Formula; Symmetry; Case; Method; Result; lab value
monoclinic AgCoF3; C2/c; -; r2SCAN+U; ΔEf -1.9 eV/atom; -
rhombohedral YFeF6; R-3; -; r2SCAN+U; calculated band gap after filling with lithium 3.61 eV; -
hexagonal YPt2In; P63/mmc; -; r²SCAN; ΔEf -1.1 eV/atom; -
HgSe; I41/acd; -; r2SCAN+rVV10; total magnetic moment per atom 0.0 μ_B/atom; -
tetragonal Ba2ZnN2; I4/mmm; -; GGA-PBE; ΔEf -0.5 eV/atom; -
tetragonal PbAu2O4; I41/a; -; r²SCAN; "density ρ 11.00 g/cm3; E_hull (compound itself excluded from the hull) -98 meV per atom; cohesive energy (E_coh) 3.59 eV/atom"; -
tetragonal Th2Si; I4/mcm; -; r²SCAN; ΔEf -0.6 eV/atom; -
tetragonal PtO2; I41/amd; ISPIN = 1; r2SCAN+rVV10; ΔEf -0.3 eV/atom; PtO2 (phase not stated): formation enthalpy = -133.3 kJ/mol
hexagonal Y3PtIn5; P-62m; ISPIN = 1; r²SCAN; cell volume per atom 24 Å^3/atom; -
Mn4Bi3As; P-6m2; -; r²SCAN; cell volume per atom 23 Å^3/atom; -
orthorhombic MgH2SO4F2; Pnma; -; HSE06+D3; ΔEf -1.9 eV/atom; -
hexagonal Hf2NbB4N; P63/mmc; -; PBEsol, Reuss's bound at 300 K; BR (300 K, PBEsol) 271 GPa; -
monoclinic CuCoSe2Br4; C2; -; HSE06; calculated smallest direct band-gap energy Eg,dir 1.24 eV; -
orthorhombic Cs2PdP2; Cmcm; -; GGA-PBE; ΔEf -0.6 eV/atom; -
orthorhombic CuGaTe2; Pna21; -; r2SCAN+rVV10; ΔEf -0.3 eV/atom; CuGaTe2 (I-42d): formation enthalpy = -168.2 kJ/mol
rhombohedral USb; R-3m; -; r2SCAN+rVV10; "maximum atomic magnetic moment μ_max 2.62 μB; μ0M 0.55 T; absolute spin polarisation at the Fermi level 41 %; ferromagnetic stabilization energy relative to the lowest competing magnetic order 28 meV per magnetic atom"; USb (Fm-3m): ordered moment = 2.73 μB (for U)